Calculated properties

[rVV10] CuSc2Se in Cmcm, #63: computed band gap = 0.00 eV
[DFT (PBEsol)] Mg3Zr2 in R-3m: density of states within about 0.2 eV of the Fermi level = 0.750 states/eV per atom
[MS0] Fe4RuZr5 in P4/mmm, #123: density of states within about 0.2 eV of the Fermi level = 0.211 states/eV per atom, largest spin moment on one atom = 0.002 μB
[vdW-DF2] TiZrSe4 in P2/m, #10, Nb at the Zr position, 1/4 substitution: density of states within about 0.4 eV of the Fermi level = 0.525 states/eV per atom
[HSE06 hybrid DFT] Pd18W2Mg3Li in I4mm, #107: computed band gap = 0.00 eV
[MS-PBEl] Rb2PdH6 in Fm-3m, Ba substituting for Rb, 1 in 8 (remark: doubtful): net spin moment of the cell = 0.105 μB, largest spin moment on one atom = 0.005 μB
[DFT-LDA] HfTeHI in R3m, #160: hole mass (harmonic mean over directions) = 0.574 m_e
[r2SCAN meta-GGA] AlCuF6 in R-3, #148, (11-20) slab, d_slab = 7.3 Å: electron affinity = 10.05 eV
[DFT-LDA] Al3Ti, film, in (111) orientation,, thickness of about 9 Å, with substitution of the outermost Al by Pt: computed band gap = 0.00 eV
[HSE06 hybrid DFT] Sn2Zn2LaMg2 in R-3m, #166, (11-20) slab, d_slab = 9.4 Å: computed band gap = 0.00 eV
[mBEEF] Al6AsSb5 in C2, (100) surface, 6.4 Å film: electron affinity = 5.07 eV
[DFT (PBEsol)] Cs2GeCl4Br2 in I4/mmm, #139, (100) slab, d_slab = 11.1 Å: ionization potential = 6.63 eV
[HSE06 hybrid DFT] high-pressure Ama2 LiBH4, neutral Cu at an interstitial site, supercell of 48 atoms: computed gap between filled and empty levels = 0.899 eV, largest spin moment on one atom = 0.154 μB
[r2SCAN+rVV10] Ga2CoRu in Fm-3m, #225, neutral antisite Ru on the Ga sublattice, supercell of 32 atoms (remark: doubtful): density of states within about 0.4 eV of the Fermi level = 0.338 states/eV per atom, spin polarisation near the Fermi level = 4.72 %, net spin moment of the cell = 3.659 μB, largest spin moment on one atom = 1.712 μB
[DFT (PBEsol)] Hf5Al11 in P4mm, Zn substituting for Al (site 2 of 7), 1 in 22: density of states within about 0.4 eV of the Fermi level = 0.368 states/eV per atom
[DFT (PBEsol)] Ta4Mo, (100) film, about 11 Å thick ({210} on the underlying cubic axes): work function = 4.07 eV